1. Bi1 Ca1 Cl1 O2 (space group P2_1/m): r²SCAN+rVV10 electron DOS mass 1.69 m₀, smallest principal value of the conduction-band effective mass tensor 0.54 m₀, largest principal value of the conduction-band effective mass tensor 3.78 m₀, interband spacing to the next-higher band at the electron band edge 0.81 eV, density of states effective mass of holes m_dh 2.67 m₀, smallest principal effective mass of holes 1.50 m₀
2. B1 Br1 O3 Pb2 (space group P321): r²SCAN+rVV10 electron DOS mass 1.95 m₀, smallest principal value of the conduction-band effective mass tensor 0.79 m₀, largest principal value of the conduction-band effective mass tensor 0.95 m₀, interband spacing to the next-higher band at the electron band edge 1.46 eV, density of states effective mass of holes m_dh 4.04 m₀, smallest principal effective mass of holes 1.08 m₀
3. KInClF3 (space group Cmcm): r²SCAN+rVV10 electron DOS mass 0.64 m₀, smallest principal value of the conduction-band effective mass tensor 0.51 m₀, largest principal value of the conduction-band effective mass tensor 0.89 m₀, interband spacing to the next-higher band at the electron band edge 1.78 eV, density of states effective mass of holes m_dh 16.39 m₀, smallest principal effective mass of holes 2.13 m₀
4. HgAl2O(BO3)2 (space group R32): r²SCAN+rVV10 electron DOS mass 0.78 m₀, smallest principal value of the conduction-band effective mass tensor 0.66 m₀, largest principal value of the conduction-band effective mass tensor 1.20 m₀, interband spacing to the next-higher band at the electron band edge 3.66 eV, density of states effective mass of holes m_dh 9.37 m₀, smallest principal effective mass of holes 2.30 m₀
5. F6 In1 Lu1 (space group R-3): r²SCAN+rVV10 electron DOS mass 0.58 m₀, smallest principal value of the conduction-band effective mass tensor 0.57 m₀, largest principal value of the conduction-band effective mass tensor 0.60 m₀, interband spacing to the next-higher band at the electron band edge 3.77 eV, density of states effective mass of holes m_dh 33.91 m₀, smallest principal effective mass of holes 17.88 m₀
6. matlockite-type BiOCl: r²SCAN+rVV10 electron DOS mass 0.38 m₀, smallest principal value of the conduction-band effective mass tensor 0.31 m₀, largest principal value of the conduction-band effective mass tensor 0.58 m₀, interband spacing to the next-higher band at the electron band edge 0.47 eV, density of states effective mass of holes m_dh 3.97 m₀, smallest principal effective mass of holes 0.79 m₀
7. LaTiSbO6 (space group P312): r²SCAN+rVV10 electron DOS mass 1.24 m₀, smallest principal value of the conduction-band effective mass tensor 0.87 m₀, largest principal value of the conduction-band effective mass tensor 3.21 m₀, interband spacing to the next-higher band at the electron band edge 0.82 eV, density of states effective mass of holes m_dh 23.27 m₀, smallest principal effective mass of holes 4.25 m₀
8. F4 In1 Li1 (space group Pbcn): r²SCAN+rVV10 electron DOS mass 0.58 m₀, smallest principal value of the conduction-band effective mass tensor 0.57 m₀, largest principal value of the conduction-band effective mass tensor 0.60 m₀, interband spacing to the next-higher band at the electron band edge 0.99 eV, density of states effective mass of holes m_dh 10.71 m₀, smallest principal effective mass of holes 4.15 m₀
9. NaSn2O2F5 (space group C2/m): r²SCAN+rVV10 electron DOS mass 0.57 m₀, smallest principal value of the conduction-band effective mass tensor 0.44 m₀, largest principal value of the conduction-band effective mass tensor 0.90 m₀, interband spacing to the next-higher band at the electron band edge 3.08 eV, density of states effective mass of holes m_dh 23.85 m₀, smallest principal effective mass of holes 3.83 m₀
10. Cs1 F6 I1 (space group R-3): r²SCAN electron DOS mass 7.78 m₀, smallest principal value of the conduction-band effective mass tensor 3.93 m₀, largest principal value of the conduction-band effective mass tensor 4.26 m₀, interband spacing to the next-higher band at the electron band edge 0.19 eV, density of states effective mass of holes m_dh 26.18 m₀, smallest principal effective mass of holes 17.93 m₀
11. F7 In1 Sn1 (space group P2_1): r²SCAN+rVV10 electron DOS mass 0.44 m₀, smallest principal value of the conduction-band effective mass tensor 0.43 m₀, largest principal value of the conduction-band effective mass tensor 0.46 m₀, interband spacing to the next-higher band at the electron band edge 2.70 eV, density of states effective mass of holes m_dh 13.71 m₀, smallest principal effective mass of holes 11.34 m₀
12. Cu2 F6 Ti1 (space group P-31m): r²SCAN+rVV10 electron DOS mass 15.38 m₀, smallest principal value of the conduction-band effective mass tensor 6.82 m₀, largest principal value of the conduction-band effective mass tensor 15.23 m₀, interband spacing to the next-higher band at the electron band edge 0.14 eV, density of states effective mass of holes m_dh 39.11 m₀, smallest principal effective mass of holes 14.20 m₀
13. Bi1 Cl2 O2 Y1 (space group P4/nmm): r²SCAN+D4 electron DOS mass 0.53 m₀, smallest vertical gap to the next band up among states near the conduction band edge 0.02 eV, smallest principal value of the conduction-band effective mass tensor 0.34 m₀, largest principal value of the conduction-band effective mass tensor 1.56 m₀, interband spacing to the next-higher band at the electron band edge 0.14 eV, density of states effective mass of holes m_dh 4.27 m₀
14. F6 Ga1 Y1 (space group R-3): r²SCAN+rVV10 electron DOS mass 0.58 m₀, smallest principal value of the conduction-band effective mass tensor 0.57 m₀, largest principal value of the conduction-band effective mass tensor 0.60 m₀, interband spacing to the next-higher band at the electron band edge 1.71 eV, density of states effective mass of holes m_dh 21.62 m₀, smallest principal effective mass of holes 7.68 m₀
15. As1 Cl1 F5 Li1 (space group P1): r²SCAN+rVV10 electron DOS mass 1.13 m₀, smallest principal value of the conduction-band effective mass tensor 0.91 m₀, largest principal value of the conduction-band effective mass tensor 1.40 m₀, interband spacing to the next-higher band at the electron band edge 3.96 eV, density of states effective mass of holes m_dh 13.57 m₀, smallest principal effective mass of holes 3.18 m₀
16. Br6 Na2 Zr1 (space group R-3): r²SCAN electron DOS mass 9.94 m₀, smallest principal value of the conduction-band effective mass tensor 3.70 m₀, largest principal value of the conduction-band effective mass tensor 20.16 m₀, interband spacing to the next-higher band at the electron band edge 0.13 eV, density of states effective mass of holes m_dh 1.51 m₀, smallest principal effective mass of holes 0.60 m₀